Computed values

Calculations on the band of the O-H stretch of OH bonded to Mo (one mode per cell) at the reacting site after the step O-MoCl3(OH)* + H2O → O-MoCl2(OH)2* + HCl (earlier: MoCl5 binds at O-H and loses Cl as HCl, then H2O replaces the grafted group's Cl with OH, releasing HCl) on α-cristobalite SiO2(101) surface with 4.9 single silanol groups per nm² (1.6 nm² surface cell) with GGA-PBEsol (remark: not checked against measurements; the product may have lower forms) yield an IIR per cell (E ⊥ surface) of 4.8 km/mol.